Computed values

A Sb-for-Pb substitution in β-PbO in Pbcm (1/16 substitution) was studied in DFT (LDA) (remark: doubtful: it includes the strain energy of another functional's geometry), where its substitutional energy equals 0.54 eV.
Within DFT (LDA), AlInP2 in R3m is found to have a ΔHf of -0.38 eV/atom.
Within DFT-r2SCAN, BaSrH3NSe6 in P-62c is found to have a ΔHf of -0.58 eV/atom.
Sn4Si3Ge in Cm was studied in DFT-PBE, where its calculated band gap Eg equals 0.00 eV.
The (0 1 0) facet of hessite (Ag2Te) (8.8 Å slab) was studied in DFT-r2SCAN (remark: doubtful: it includes the strain energy of another functional's geometry), where its surface energy equals 0.28 J/m².
Ga substituting for Co in Fe7Co in Im-3m (1 in 4) was studied in DFT-PBE, where its unit-cell parameter a equals 5.691 Å, its mean dopant-site bond length (CN = 8) equals 2.509 Å and its change in average atomic volume equals 0.479 %.
Within HSE06@PBE, the (1 0 0) facet of ZrSe2 in Pca21 (10.0 Å slab) is found to have a calculated band gap Eg of 1.65 eV. Experiment gives bulk ZrSe2 (1T, P-3m1) a band gap of 1.1 eV.
Sn2Cu3Ag3 in Pmm2 was studied in MACE-MPA-0 (machine-learned potential), where its B0 equals 79 GPa.